First-principles data

[r2SCAN+rVV10] MeOH adsorbed on α-cristobalite SiO2(101) with 4.9 Si-H per nm², molecular adsorbate, areal density 0.61 nm⁻²: shortest O-H···O hydrogen bond length, from the adsorbate's H to the acceptor = 2.23 Å, largest-magnitude change in C-H bond length on adsorption (signed) = 0.007 Å, largest-magnitude change in O-H bond length on adsorption (signed) = 0.003 Å, largest-magnitude change in C-O bond length on adsorption (signed) = 0.000 Å
[r2SCAN+rVV10] CHF3 on Ge(100)-(2×1) where every dimer carries one OH on one atom and one H on the other, the OH always on the same side of the row, molecular adsorbate, areal density 0.78 nm⁻²: closest H···F hydrogen-bonding contact, surface O-H as donor = 2.09 Å, largest-magnitude change in C-F bond length on adsorption (signed) = 0.011 Å, largest-magnitude change in C-H bond length on adsorption (signed) = -0.004 Å